formula & symmetry & case & theory & remark & surface formation energy [J m-2] \\
\hline
As2HfNi(100) surface & #129 & t_film = 3.8 Å & DFT-PBEsol & - & 1.2 \\
Rh2Ru(001) surface & #139 & t_film = 22.7 Å & HISS & doubtful: it includes the strain energy of another functional's geometry & 2.7 \\
SrCa2Cu9 & C2/m & (100) surface, 8.4 Å film & PET-MAD-S 1.6 (machine-learned potential) & - & 1.0 \\
F2O3Sr2Ti(100) surface & #129 & t_film = 9.4 Å & BEEF-vdW & doubtful: it includes the strain energy of another functional's geometry & 0.7 \\